{"formula": "ABC-type thermal ALD of Mo on Mo(110) (A = MoI4, B = O2, C = CH3OH)", "case": "doses: 10 Pa for 2 s then 100 Pa for 10 s then 100 Pa for 10 s, with 5 s purges", "xc": "a mean-field microkinetic model on rev-vdW-DF2 (worse than guessing on published processes)", "remark": "this model missed its lab check; saturation is unsure, as dense layers rebuild the surface; no growth of Mo, with solid MoO2 favoured; that may be false, as this functional puts deposition too far uphill", "net Mo atom uptake per ALD cycle at 100 °C [atoms/nm²]": 0.00, "net Mo atom uptake per ALD cycle at 200 °C [atoms/nm²]": 0.00, "net Mo atom uptake per ALD cycle at 300 °C [atoms/nm²]": 0.00}
{"formula": "thermal ALD process for Mo3Si with Mo(C6H6)2 as the first precursor and SiH2I2 as the second reactant on Si-terminated Mo3Si(110)", "case": "doses: 10 Pa for 2 s then 100 Pa for 10 s, with 5 s purges", "xc": "a mean-field microkinetic model on rev-vdW-DF2 (worse than guessing on published processes)", "remark": "this model missed its lab check; the model has no sink for the precursor's carbon, so any that stays limits growth; no growth of Mo3Si, with solid C favoured; that may be false, as this functional puts deposition too far uphill; not yet steady", "net Mo atom uptake per ALD cycle at 400 °C [atoms/nm²]": 0.00, "net Si atom uptake per ALD cycle at 400 °C [atoms/nm²]": 0.00}